* Bi₂InCrO₆ (space group P2₁/c, no. 14): r2SCAN+U m* of holes at 5° from the normal to (001) 1.6 m0, hole mass along the b-axis 2.9 m0, mh* (5° from a) 4.2 m0
* PbUBr₆ (space group C2/c, no. 15): r2SCAN+rVV10 hole mass along the b-axis 37 m0
* CoSb₂S₂O₄F₁₂ (space group P1̄, no. 2): r2SCAN+U+rVV10 hole mass 7° off the (010) normal 48 m0
* ThUO₄ (space group R3̄m, no. 166): r2SCAN+U hole eff. mass (ab plane) 3.9 m0
* Fe₃TiV₂(PO₄)₆ (space group P1, no. 1): r2SCAN+U mh* (4° from a) 21 m0, mh* at 11° from [011̄] 42 m0
* Ca₆As₃P (space group P2₁/c, no. 14): r2SCAN+rVV10 m* of holes at 13° from the normal to (001) 0.67 m0, hole mass along the b-axis 1.8 m0, mh* (13° from a) 2.6 m0
* Sr₂PaScBi₄ (space group P2/m, no. 10): r2SCAN+rVV10 effective mass of holes in the [101] direction 0.52 m0, hole mass along the b-axis 0.62 m0, mh* at 2° from [101̄] 1.8 m0
* Co3Se4O10Cl2 (space group C2/m): r2SCAN+U m* of holes at 8° from the normal to (001) 1.7 m0, hole mass along the b-axis 2.1 m0, mh* (8° from a) 8.9 m0
* γ-NiB₄O₇: r2SCAN+U hole eff. mass (ab plane) 21 m0
* BaAlTaO₅ (space group C2/c, no. 15): r²SCAN hole effective mass at 7° from the a* axis 1.1 m0, hole mass along the b-axis 4.4 m0, hole eff. mass (7° from c) 4.7 m0
* La₅Mo₂O₁₂ (space group P1, no. 1): r2SCAN+U effective hole mass along a direction 3 degrees from the crystallographic b axis 5.7 m0
* La₇RuCl₁₂ (space group R3̄, no. 148): r2SCAN+rVV10 effective mass of holes in the c direction 2.0 m0
* RbTc₂F₁₁ (space group Ibam, no. 72): r²SCAN mh* along a 35 m0
* Cs₂Mg₃F₈ (space group C2/m, no. 12): r²SCAN hole mass along the b-axis 7.6 m0, mh* (2° from a) 9.9 m0, m* of holes at 2° from the normal to (001) 13 m0
* NaCaPaS₄ (space group Imma, no. 74): r2SCAN+rVV10 mh* along a 1.0 m0, hole mass along the b-axis 2.1 m0, effective mass of holes in the c direction 2.7 m0
* C₁₃H₇Cl₃O₃ (space group P1̄, no. 2): r2SCAN+rVV10 effective mass of holes in the [11̄0] direction 4.6 m0, mh* at 26° from [110] 7.0 m0
* WMo₃Te₂Se₆ (space group P6̄m2, no. 187): r2SCAN+rVV10 hole eff. mass (ab plane) 0.61 m0
* Tl₂GeIBr₃ (space group I4mm, no. 107): r2SCAN+rVV10 hole eff. mass (ab plane) 0.090 m0, effective mass of holes in the c direction 2.8 m0
* NaCeSeS (space group R3m, no. 160): r2SCAN+rVV10 hole eff. mass (ab plane) 22 m0
* HgNpCl₃ (space group P1̄, no. 2): r2SCAN+rVV10 mh* at 4° from [101] 18 m0, mh* at 9° from [11̄1̄] 26 m0
* Mn(HF₂)₂ (space group Fddd, no. 70): r2SCAN+U hole mass along the b-axis 1.7 m0, effective mass of holes in the c direction 8.4 m0, mh* along a 9.4 m0
* Co₂P₃O₁₀ (space group P2₁/m, no. 11): r2SCAN+U hole mass along the b-axis 0.86 m0
* NdBr2F (space group R3m): r2SCAN+rVV10 hole eff. mass (ab plane) 2.7 m0, effective mass of holes in the c direction 0.50 m0
* Fr₃RbTe₂O₈ (space group P3̄m1, no. 164): r²SCAN hole eff. mass (ab plane) 15 m0, effective mass of holes in the c direction 5.1 m0
* KLiCdH4 (space group P63): r²SCAN hole eff. mass (ab plane) 4.0 m0, effective mass of holes in the c direction 1.1 m0
* CeCdV₂O₈ (space group I4̄m2, no. 119): r²SCAN hole eff. mass (ab plane) 4.0 m0, effective mass of holes in the c direction 7.5 m0
* Li₃CaReN₃ (space group R3̄, no. 148): r²SCAN hole eff. mass (ab plane) 1.4 m0, effective mass of holes in the c direction 1.7 m0
* Mo₂Se₃S (space group P3m1, no. 156): r2SCAN+rVV10 hole eff. mass (ab plane) 0.80 m0, effective mass of holes in the c direction 1.6 m0
* KCd₂AlF₈ (space group P2/m, no. 10): r²SCAN mh* at 22° from [101̄] 1.2 m0, mh* at 22° from [101] 9.1 m0
* Na₂PuSbS₄ (space group P2/m, no. 10): r²SCAN mh* (5° from a) 5.7 m0, hole mass along the b-axis 15 m0, m* of holes at 5° from the normal to (001) 25 m0
* YAgSe₂ (space group P3̄m1, no. 164): r²SCAN hole eff. mass (ab plane) 0.40 m0, effective mass of holes in the c direction 0.66 m0
* NaLaS₂ (space group R3̄m, no. 166): r2SCAN+rVV10 hole eff. mass (ab plane) 2.2 m0, effective mass of holes in the c direction 1.2 m0